First-principles data

## θ-alumina, H–vacancy defect pair (Hᵢ–V_Al), charge +1, spin 3/2, on the Al site with 4 O at a mean 1.77 Å, about Cs symmetry, nucleus: Al with 6 O at 1.85 to 2.01 Å, 1.91 Å from the atom with the most spin, mean of 2 alike
HSE06 hybrid DFT results
remark: the isotropic part lacks core polarization
a_iso(²⁷Al): -7.83 MHz
b(²⁷Al) = (A∥ − A_iso)/2: 0.41 MHz

## AlN (aluminum nitride), Zr–Be defect pair (ZrAl–BeAl), charge +1, spin 1/2, about C1 symmetry, nucleus: Al with 4 N at 1.87 to 1.90 Å, 1.89 Å from the atom with the most spin, the higher in isotropic coupling's size of 2 such
PBEsol on HSE06 geometries results
remark: the isotropic part lacks core polarization
a_iso(²⁷Al): -21.9 MHz
b(²⁷Al) = (A∥ − A_iso)/2: 0.76 MHz